Simulation summary

According to DFT (r2SCAN), MgRh$_7$ (space group Fm-3m) has an atomic volume of 13.9 Å3/atom.